First-principles data

Task: estimate the rev-vdW-DF2 result for hexagonal TiMo2ReTe8 [P-6m2].
Answer: lattice parameter along the a axis 3.606 Å, c-axis lattice parameter 27.57 Å, density 7.740 g cm⁻³ and nearest-neighbor distance averaged over all atoms 2.736 Å

Q: What does LDA give for InGa4AlN6 [Cm] (-1% uniaxial strain along [100])?
A: The lattice parameter along the a axis is 11.69 Å, the b lattice parameter is 3.202 Å, the c-axis lattice parameter is 7.654 Å, the density is 6.064 g cm⁻³, the nearest-neighbor distance averaged over all atoms is 1.924 Å and the minimum first-shell distance around In is 2.079 Å.

Task: estimate the r2SCAN result for TiTaC2 [C2/m].
Answer: lattice parameter along the a axis 10.33 Å, b lattice parameter 3.118 Å, c-axis lattice parameter 5.392 Å, density 9.819 g cm⁻³, nearest-neighbor distance averaged over all atoms 2.174 Å and conventional unit-cell parameter β 100.1 deg

Q: What does PBEsol give for cubic NiCu [Pm-3m]?
A: The lattice parameter along the a axis is 2.789 Å, the density is 9.361 g cm⁻³ and the nearest-neighbor distance averaged over all atoms is 2.415 Å.

Q: What does r2SCAN give for orthorhombic Ru3RhCo2Al6 [Cmmm] (+1.6% equibiaxial strain in (001))?
A: The lattice parameter along the a axis is 5.936 Å, the b lattice parameter is 17.79 Å, the c-axis lattice parameter is 2.934 Å, the density is 7.351 g cm⁻³, the nearest-neighbor distance averaged over all atoms is 2.540 Å and the minimum first-shell distance around Co is 2.522 Å.

Task: estimate the PBEsol result for orthorhombic Ga4As3Bi [Pmm2] (2 GPa).
Answer: lattice parameter along the a axis 4.069 Å, b lattice parameter 8.159 Å, c-axis lattice parameter 5.769 Å, density 6.179 g cm⁻³, nearest-neighbor distance averaged over all atoms 2.463 Å and minimum first-shell distance around As 2.419 Å

Task: estimate the PBE result for monoclinic Ta3W2Ru5 [P2/m] (4 GPa).
Answer: lattice parameter along the a axis 6.930 Å, b lattice parameter 2.984 Å, c-axis lattice parameter 7.511 Å, density 15.28 g cm⁻³, nearest-neighbor distance averaged over all atoms 2.629 Å and minimum first-shell distance around W 2.621 Å

Task: estimate the PBEsol result for NaI [Fm-3m].
Answer: lattice parameter along the a axis 6.397 Å, density 3.803 g cm⁻³, nearest-neighbor distance averaged over all atoms 3.199 Å, minimum first-shell distance around I 3.199 Å and longest I–neighbour distance in the first coordination sphere 3.199 Å
As measured, it has a = 6.462 Å (NaCl structure) and a density of 3.67 g/cm³ (nominal density).